First-principles data

With r2SCAN+rVV10//rev-vdW-DF2, we obtain for solid Rh(cod)(C5H6B) (C5H6B has SMILES B1C=CC=C[CH-]1) (ordered representation of a disordered molecular crystal, in space group P21/c, primitive cell containing 4 formula units) (remark: the same calculation in rev-vdW-DF2 missed its lab check on differences between like compounds; the crystal's bond lengths may be wrong, to judge by measurements) an electronic energy change on sublimation (no vibrational terms) of 105.3 kJ/mol and a Δ_subH at 298 K (approximated by static Δ_subE − 2RT) of 100.4 kJ/mol.